Computed values

According to ωB97M-V//ωB97X-D3(BJ), O atom loss from gaseous MoO2S to form MoOS (remark: not checked against measurements) has a BDE(0 K) of 5.61 eV. According to CCSD(T)//ωB97X-D3(BJ), the gas-phase dissociation tBuNHNH2 → (CH3)2CNHNH2 + CH3 (parent molecule: tert-butylhydrazine) (remark: not checked against measurements) has a BDE(0 K) of 3.49 eV. At the B2GP-PLYP-D3(BJ)//ωB97X-D3(BJ) level, the gas-phase dissociation TaEtCl → TaEt + Cl (remark: not checked against measurements; a ground state's spin is unsure) shows a BDE(0 K) of 5.21 eV. At the r2SCAN-D4//ωB97X-D3(BJ) level, the gas-phase dissociation TeBr3 → TeBr2 + Br (remark: not checked against measurements) shows a BDE(0 K) of 1.47 eV. At the B2GP-PLYP-D3(BJ)//ωB97X-D3(BJ) level, Br atom loss from gaseous TaCl3Br to form TaCl3 (remark: not checked against measurements; a ground state's spin is unsure) shows a BDE(0 K) of 3.78 eV. At the r2SCAN-D4//ωB97X-D3(BJ) level, the removal of H2O from gaseous InH(OH2) to leave InH (remark: not checked against measurements) shows a BDE(0 K) of 0.31 eV. At the r2SCAN-D4//ωB97X-D3(BJ) level, the gas-phase dissociation Hf(NHMe)4 → Hf(NHMe)3 + NHMe (remark: not checked against measurements) shows a BDE(0 K) of 4.01 eV. According to PBE0-D3(BJ)//ωB97X-D3(BJ), H atom loss from gaseous CF3CHF to form CF3CF (parent molecule: 1,2,2,2-tetrafluoroethyl radical) (remark: not checked against measurements) has a BDE(0 K) of 4.31 eV. According to ωB97M-V//ωB97X-D3(BJ), the gas-phase dissociation InCp → In + Cp (remark: not checked against measurements) has a BDE(0 K) of 3.16 eV. At the r2SCAN-D4//ωB97X-D3(BJ) level, the removal of H2O from gaseous ZnCl2(OH2) to leave ZnCl2 (remark: not checked against measurements) shows a BDE(0 K) of 0.57 eV. According to CCSD(T)//ωB97X-D3(BJ), the gas-phase dissociation SiH3(OiPr) → SiH2(OiPr) + H (remark: not checked against measurements) has a BDE(0 K) of 3.92 eV. At the B2GP-PLYP-D3(BJ)//ωB97X-D3(BJ) level, Si(NCO) → Si + NCO (gas phase) (remark: not checked against measurements) shows a BDE(0 K) of 4.76 eV. According to r2SCAN-D4//ωB97X-D3(BJ), the gas-phase dissociation GaCl2(NEt2) → GaCl(NEt2) + Cl (remark: not checked against measurements) has a BDE(0 K) of 4.28 eV. At the ωB97M-V//ωB97X-D3(BJ) level, the gas-phase dissociation InMe(NCO) → In(NCO) + CH3 (remark: not checked against measurements) shows a BDE(0 K) of 0.66 eV. According to ωB97M-V//ωB97X-D3(BJ), the gas-phase dissociation CoCp(CO) → CoCp + CO (remark: not checked against measurements) has a BDE(0 K) of 1.74 eV. According to PBE0-D3(BJ)//ωB97X-D3(BJ), the gas-phase dissociation Rh(hfac) → Rh + hfac (hfac: hexafluoroacetylacetonato) (remark: not checked against measurements; a ground state's spin is unsure; an atom's spin-orbit lowering may be too small) has a BDE(0 K) of 3.65 eV.